Calculated properties

the reaction CH3C* → CH3* + C* on Si-terminated HfSi(210) (axes b < c < a) was studied in harmonic transition-state theory on optB88-vdW//rev-vdW-DF2 (remark: the same calculation in rev-vdW-DF2 missed its lab check on barriers), where its log₁₀ of the forward rate constant k<sub>f</sub> (s⁻¹) at 200 °C equals -6.4, its log₁₀ of the forward rate constant k<sub>f</sub> (s⁻¹) at 300 °C equals -2.9 and its log₁₀ of the forward rate constant k<sub>f</sub> (s⁻¹) at 400 °C equals -0.5.